{"compound": "tetragonal Zn₅S₂Se₂Te", "space_group": "I-4m2, #119", "system": "(100) surface plane, 4.0 Å film", "method": "PBE+D3(BJ)", "ionization energy [eV]": 5.22}